compound  space group  functional  Hill shear modulus [GPa]  polycrystalline Young's modulus (Hill) [GPa]  ν_VRH  longitudinal wave velocity of the polycrystalline aggregate [km/s]  transverse acoustic velocity vT in polycrystalline form [km/s]
orthorhombic LaAuS2  Pnnm  PBEsol  18.57  49.83  0.342  3.376  1.654